Calculated properties

Q: What does transition-state theory on rev-vdW-DF2//r2SCAN+rVV10 give for the reaction O-H* + Zr(NMe2)4 → O-Zr(NMe2)3* + HNMe2 (Zr(NMe2)4 = tetrakis(dimethylamido)zirconium) at a full inhibitor layer of (dimethylamino)trimethylsilane (bound by SiMe3(NMe2) + H* → SiC3H9* + C2H7N; 3.0 per nm²) on hydroxylated m-ZrO2(-111) slab carrying 4.5 bridging OH per nm² (1.33 nm² periodic slab, gas held at 10 Pa) (remark: not checked against measurements; a higher saddle may lie on the way; no saddle was found; the products lie above the transition state; with estimated vibrations)?
A: The log10(r_net / s⁻¹) per site at 150 °C, competing reactions neglected is -46.1, the log10(r_net / s⁻¹) per site at 250 °C, competing reactions neglected is -38.7 and the log10(r_net / s⁻¹) per site at 350 °C, competing reactions neglected is -33.6.

Q: What does transition-state theory on optB88-vdW//r2SCAN+rVV10 give for the reaction Hf(NO3)4 → HfN4O12* (with its ring open) at a full inhibitor layer of acetic acid (bound by AcOH → C2H3O2* + ½ H2; 6.7 per nm²) on clean copper (111) surface (1.48 nm² periodic slab, gas held at 10 Pa) (remark: not checked against measurements; an unconfirmed saddle; the inhibitors move aside, over an unknown barrier; the product can fall back, so it assumes a further step that takes 1 s; with estimated vibrations)?
A: The log10(r_net / s⁻¹) per site at 150 °C, competing reactions neglected is -4.6, the log10(r_net / s⁻¹) per site at 250 °C, competing reactions neglected is -4.4 and the log10(r_net / s⁻¹) per site at 350 °C, competing reactions neglected is -5.7.

Q: What does transition-state theory on rev-vdW-DF2//r2SCAN+rVV10 give for the reaction Hf(NMe2)4 → C8H23HfN4* + H* (by C-H scission; Hf(NMe2)4 = tetrakis(dimethylamido)hafnium) at a full inhibitor layer of 1-hexyne (bound by BuCCH → C6H9* + ½ H2; 5.4 per nm²), less one molecule per cell, on bare W(110) (1.48 nm² cell, gas at 10 Pa) (remark: not checked against measurements; a product has no bond to the surface, and might desorb; assumes that the H is carried off; with estimated vibrations)?
A: The log10(r_net / s⁻¹) per site at 150 °C, competing reactions neglected is -21.6, the log10(r_net / s⁻¹) per site at 250 °C, competing reactions neglected is -18.8 and the log10(r_net / s⁻¹) per site at 350 °C, competing reactions neglected is -16.8.

Q: What does transition-state theory on r2SCAN+rVV10 give for the reaction [C4H10O3Si]H* + RuO4 → [C4H10O3Si]ORuO2(OH)* at a full inhibitor layer of butyltrihydroxysilane (bound by Si(nBu)(OH)3 → SiC4H11O3* + H*; 2.8 per nm²) on SiOCH, modeled as methylated amorphous SiO2 with 2.8 Si-CH3 and 1.4 OH per nm² (1.45 nm² periodic slab, gas held at 10 Pa) (remark: not checked against measurements; an unconfirmed saddle; one patch of a glass that a learned potential made; the product can fall back, so it assumes a further step that takes 1 s; the slab may have a lower form; with estimated vibrations)?
A: The log10(r_net / s⁻¹) per site at 150 °C, competing reactions neglected is -4.6, the log10(r_net / s⁻¹) per site at 250 °C, competing reactions neglected is -4.0 and the log10(r_net / s⁻¹) per site at 350 °C, competing reactions neglected is -5.2.

Q: What does transition-state theory on optB88-vdW//r2SCAN+rVV10 give for the reaction HfCp(NMe2)3 → C11H22HfN3* + H* (by C-H scission; HfCp(NMe2)3 = (cyclopentadienyl)tris(dimethylamido)hafnium) at a full inhibitor layer of aniline (bound by aniline → C6H6N* + ½ H2; 1.9 per nm²) on clean ruthenium (0001) surface (1.57 nm² periodic slab, gas held at 10 Pa) (remark: not checked against measurements; assumes that the H is carried off; with estimated vibrations)?
A: The log10(r_net / s⁻¹) per site at 150 °C, competing reactions neglected is -0.9, the log10(r_net / s⁻¹) per site at 250 °C, competing reactions neglected is -2.1 and the log10(r_net / s⁻¹) per site at 350 °C, competing reactions neglected is -2.8.

Q: What does transition-state theory on rev-vdW-DF2//r2SCAN+rVV10 give for the reaction Si2H6 → SiH2(SiH3)* + H* (opening one of the surface's Si-Si bonds) on Si(110) surface with each topmost Si atom capped by one hydrogen atom (1.25 nm² periodic slab, gas held at 10 Pa) (remark: this method missed its lab check on sticking probabilities; the product can fall back, so it assumes a further step that takes 1 s; with estimated vibrations)?
A: The log10(r_net / s⁻¹) per site at 150 °C, competing reactions neglected is -25.0, the log10(r_net / s⁻¹) per site at 250 °C, competing reactions neglected is -20.3, the log10(r_net / s⁻¹) per site at 350 °C, competing reactions neglected is -18.7 and the log10(r_net / s⁻¹) per site at 450 °C, competing reactions neglected is -17.8.

Q: What does transition-state theory on optB88-vdW//r2SCAN+rVV10 give for the reaction MoO2Br2 → MoO2Br* + Br* on non-crystalline TiO2 with 4.1 surface OH groups per square nanometer (1.46 nm² periodic slab, gas held at 10 Pa) (remark: r2SCAN+rVV10 missed its lab check on sticking probabilities; one patch of a glass that a learned potential made; the product can fall back, so it assumes a further step that takes 1 s; the saddle may be that of another motion; with estimated vibrations)?
A: The log10(r_net / s⁻¹) per site at 150 °C, competing reactions neglected is -1.9, the log10(r_net / s⁻¹) per site at 250 °C, competing reactions neglected is -4.3, the log10(r_net / s⁻¹) per site at 350 °C, competing reactions neglected is -5.9 and the log10(r_net / s⁻¹) per site at 450 °C, competing reactions neglected is -7.0.

Task: estimate the transition-state theory on rev-vdW-DF2//r2SCAN+rVV10 result for the reaction Ru(tmm)(CO)3 → C7H5O3Ru* + H* (by C-H scission; Ru(tmm)(CO)3 = tricarbonyl(trimethylenemethane)ruthenium) at a full inhibitor layer of 3-hexyne (bound by hexyne → C6H9* + ½ H2; 3.3 per nm²), less one molecule per cell, on clean molybdenum (110) surface (1.54 nm² periodic slab, gas held at 10 Pa) (remark: not checked against measurements; an unconfirmed saddle; assumes that the H is carried off; with estimated vibrations).
Answer: log10(r_net / s⁻¹) per site at 150 °C, competing reactions neglected -1.9, log10(r_net / s⁻¹) per site at 250 °C, competing reactions neglected -0.4 and log10(r_net / s⁻¹) per site at 350 °C, competing reactions neglected -0.8

Q: What does transition-state theory on rev-vdW-DF2//r2SCAN+rVV10 give for the reaction O-H* + Hf(NMe2)4 → O-Hf(NMe2)3* + HNMe2 (Hf(NMe2)4 = tetrakis(dimethylamido)hafnium) at a full inhibitor layer of 1,3-dimethylimidazol-2-ylidene (bound by IMe + H* → C5H9N2*; 0.8 per nm²) on amorphous HfO2 with 6.7 OH per nm² (1.19 nm² cell, gas at 10 Pa) (remark: not checked against measurements; crowded by its periodic images; one patch of a glass that a learned potential made; with estimated vibrations)?
A: The log10(r_net / s⁻¹) per site at 150 °C, competing reactions neglected is 4.1, the log10(r_net / s⁻¹) per site at 250 °C, competing reactions neglected is 4.1 and the log10(r_net / s⁻¹) per site at 350 °C, competing reactions neglected is 4.0.

Task: estimate the transition-state theory on r2SCAN+rVV10 result for the reaction O-H* + AlMe2(OiPr) → O-AlMe(OiPr)* + CH4 (AlMe2(OiPr) = isopropoxodimethylaluminium) at a full inhibitor layer of bis(dimethylamino)dimethylsilane (bound by SiMe2(NMe2)2 + H* → SiC4H12N* + C2H7N; 1.8 per nm²) on non-crystalline Al2O3 with 7.2 surface OH groups per square nanometer (1.11 nm² periodic slab, gas held at 10 Pa) (remark: not checked against measurements; one patch of a glass that a learned potential made; the slab has a lower form; with estimated vibrations).
Answer: log10(r_net / s⁻¹) per site at 150 °C, competing reactions neglected 1.6, log10(r_net / s⁻¹) per site at 250 °C, competing reactions neglected 3.7 and log10(r_net / s⁻¹) per site at 350 °C, competing reactions neglected 3.7

Q: What does transition-state theory on r2SCAN+rVV10 give for the reaction N-H* + Ru(EtCp)2 → N-Ru(EtCp)* + EtCpH (Ru(EtCp)2 = bis(ethylcyclopentadienyl)ruthenium) at a full inhibitor layer of butyltrihydroxysilane (bound by Si(nBu)(OH)3 + NH2* → SiC4H11O3* + NH3; 3.4 per nm²) on amorphous Si3N4 with 4.3×10¹⁴ cm⁻² NH2 and 4.3×10¹⁴ cm⁻² NH (1.16 nm² periodic slab, gas held at 10 Pa) (remark: not checked against measurements; from a constrained structure, not a true saddle; its edge-sharing tetrahedra may be unusually reactive; one patch of a glass that a learned potential made; the final products' energy is unknown; the slab has a lower form; with estimated vibrations)?
A: The log10(r_net / s⁻¹) per site at 150 °C, competing reactions neglected is -65.7, the log10(r_net / s⁻¹) per site at 250 °C, competing reactions neglected is -53.4 and the log10(r_net / s⁻¹) per site at 350 °C, competing reactions neglected is -45.0.

Task: estimate the transition-state theory on rev-vdW-DF2//r2SCAN+rVV10 result for the reaction [C2H5O]* + Hf(NMe2)4 → NMe2* + [C2H5O]Hf(NMe2)3 (Hf(NMe2)4 = tetrakis(dimethylamido)hafnium) at a full inhibitor layer of ethanol (bound by EtOH → C2H5O* + ½ H2; 5.4 per nm²) on clean cobalt (0001) surface (1.47 nm² periodic slab, gas held at 10 Pa) (remark: not checked against measurements; an unconfirmed saddle; the separated products may be too high; with estimated vibrations).
Answer: log10(r_net / s⁻¹) per site at 150 °C, competing reactions neglected -28.0, log10(r_net / s⁻¹) per site at 250 °C, competing reactions neglected -23.7 and log10(r_net / s⁻¹) per site at 350 °C, competing reactions neglected -20.7

Task: estimate the transition-state theory on r2SCAN+rVV10 result for the reaction nPrCOOH → C4H7O2* + H* (by O-H scission, with the H going to the surface's N; nPrCOOH = butanoic acid) on bare TiN(100) slab (1.16 nm² periodic slab, gas held at 10 Pa) (remark: this method missed its lab check on sticking probabilities; the product can fall back, so it assumes a further step that takes 1 s; the saddle may be that of another motion).
Answer: log10(r_net / s⁻¹) per site at 150 °C, competing reactions neglected 4.4, log10(r_net / s⁻¹) per site at 250 °C, competing reactions neglected 4.0, log10(r_net / s⁻¹) per site at 350 °C, competing reactions neglected 1.4 and log10(r_net / s⁻¹) per site at 450 °C, competing reactions neglected -0.7

Q: What does transition-state theory on optB88-vdW//r2SCAN+rVV10 give for the reaction O-[C5H13O2Si]* + Hf(NMe2)4 → O-Hf(NMe2)3* + [C5H13O2Si]NMe2 (Hf(NMe2)4 = tetrakis(dimethylamido)hafnium) at a full inhibitor layer of trimethoxy(propyl)silane (bound by Si(nPr)(OMe)3 + H* → SiC5H13O2* + CH4O; 2.0 per nm²) on a-WO3 with 4.1 OH/nm² (W native oxide model) (1.46 nm² periodic slab, gas held at 10 Pa) (remark: not checked against measurements; from a constrained structure, not a true saddle; its electronic state is in doubt; one patch of a glass that a learned potential made; with estimated vibrations)?
A: The log10(r_net / s⁻¹) per site at 150 °C, competing reactions neglected is -26.0, the log10(r_net / s⁻¹) per site at 250 °C, competing reactions neglected is -22.1 and the log10(r_net / s⁻¹) per site at 350 °C, competing reactions neglected is -19.5.

Task: estimate the transition-state theory on optB88-vdW//r2SCAN+rVV10 result for the reaction O-H* + AlMe2(OiPr) → O-AlMe(OiPr)* + CH4 (AlMe2(OiPr) = isopropoxodimethylaluminium) on Cu2O(100) with 5.6 bridging OH per nm² (a model of copper's native oxide) (1.43 nm² cell, gas at 10 Pa) (remark: r2SCAN+rVV10 missed its lab check on sticking probabilities; includes a rearrangement of the surface; with estimated vibrations).
Answer: log10(r_net / s⁻¹) per site at 150 °C, competing reactions neglected 4.4, log10(r_net / s⁻¹) per site at 250 °C, competing reactions neglected 4.3, log10(r_net / s⁻¹) per site at 350 °C, competing reactions neglected 4.3 and log10(r_net / s⁻¹) per site at 450 °C, competing reactions neglected 4.2

Q: What does transition-state theory on optB88-vdW//r2SCAN+rVV10 give for the reaction H2 → H* + H* on model native oxide of Mo: a-MoO3, 4.1 OH nm⁻² (1.46 nm² periodic slab, gas held at 10 Pa) (remark: r2SCAN+rVV10 missed its lab check on barriers; one patch of a glass that a learned potential made; the product can fall back, so it assumes a further step that takes 1 s; with estimated vibrations)?
A: The log10(r_net / s⁻¹) per site at 150 °C, competing reactions neglected is -24.8, the log10(r_net / s⁻¹) per site at 250 °C, competing reactions neglected is -22.2, the log10(r_net / s⁻¹) per site at 350 °C, competing reactions neglected is -20.5 and the log10(r_net / s⁻¹) per site at 450 °C, competing reactions neglected is -19.3.